Sr₂CdAlBi₄ [I4̄m2]; DFT (PBE); volume 31.6 Å3/atom
Pb₂NbSnO₆ [P4mm]; DFT (PBEsol); volume 14.5 Å3/atom